Simulation summary

Task: estimate the PET-OMat-S (machine-learned potential) result for RbTcF₆ (space group Fm3̄m, cubic) (+3% biaxial strain in the (110) plane, other dimensions held) (remark: without LO-TO splitting).
Answer: highest-frequency Γ mode without LO–TO splitting 618 cm-1

Q: What does r2SCAN+D3(BJ) give for Cu₃PO₄ (space group P3̄m1, trigonal) (remark: without LO-TO splitting)?
A: The highest-frequency Γ mode without LO–TO splitting is 1040 cm-1.

Q: What does SevenNet-0 (machine-learned potential) give for BaMgIn2 (space group Fm-3m) (remark: without LO-TO splitting)?
A: The highest-frequency Γ mode without LO–TO splitting is 110 cm-1.

Q: What does r2SCAN+rVV10 give for GeSe2 (space group R-3m) (remark: doubtful: it relaxed to a cell whose proportions differ from the given one's by over 8%; without LO-TO splitting)?
A: The highest-frequency Γ mode without LO–TO splitting is 291 cm-1.

Task: estimate the MACE-MPA-0+D3(BJ) (machine-learned potential) result for In2Ga3P3As2 (space group R3m) (+1% biaxial strain in the (11-20) plane) (remark: without LO-TO splitting).
Answer: highest-frequency Γ mode without LO–TO splitting 357 cm-1

Q: What does PET-OMat-S (machine-learned potential) give for Mg2PbSiP4 (space group I-4) (remark: without LO-TO splitting)?
A: The highest-frequency Γ mode without LO–TO splitting is 446 cm-1.

Task: estimate the GGA-PBEsol result for PtGe (space group P3m1, trigonal) (on the lattice of SnGe) (remark: without LO-TO splitting).
Answer: highest-frequency Γ mode without LO–TO splitting 167 cm-1

Q: What does SevenNet-l3i5 (machine-learned potential) give for BaIrSiO₆ (space group P312, trigonal) (+2% uniaxial strain along [11-20], other dimensions held) (remark: without LO-TO splitting)?
A: The highest-frequency Γ mode without LO–TO splitting is 689 cm-1.

Task: estimate the r2SCAN+D4 result for Cs₂SeI₄ (space group I4/mmm, tetragonal) (+1.5% biaxial strain in the (001) plane) (remark: without LO-TO splitting).
Answer: highest-frequency Γ mode without LO–TO splitting 136 cm-1

Task: estimate the r²SCAN result for Al₅P₃Sb₂ (space group R3m, rhombohedral) (remark: without LO-TO splitting).
Answer: highest-frequency Γ mode without LO–TO splitting 456 cm-1

Q: What does DFT-LDA give for InAl₂P₂Sb (space group I4̄m2, tetragonal) (remark: without LO-TO splitting)?
A: The highest-frequency Γ mode without LO–TO splitting is 404 cm-1.

Q: What does B3LYP give for wolframite-type GaTaO₄ (+1.2% biaxial strain in the (001) plane) (remark: without LO-TO splitting)?
A: The highest-frequency Γ mode without LO–TO splitting is 817 cm-1.

Q: What does r²SCAN give for Cs₂CdGeS₄ (space group I4̄, tetragonal) (remark: without LO-TO splitting)?
A: The highest-frequency Γ mode without LO–TO splitting is 373 cm-1.

Q: What does GGA-PBEsol give for BaAl₂SiSe₆ (space group P1, triclinic) (+2.4% biaxial strain in the (010) plane) (remark: without LO-TO splitting)?
A: The highest-frequency Γ mode without LO–TO splitting is 428 cm-1.

Q: What does rVV10 give for MgZnPb₂Br₈ (space group C2/m, monoclinic) (remark: without LO-TO splitting)?
A: The highest-frequency Γ mode without LO–TO splitting is 210 cm-1.

Task: estimate the GGA-PBEsol result for SrB₂S₄ (space group Cccm, orthorhombic) (remark: without LO-TO splitting).
Answer: highest-frequency Γ mode without LO–TO splitting 796 cm-1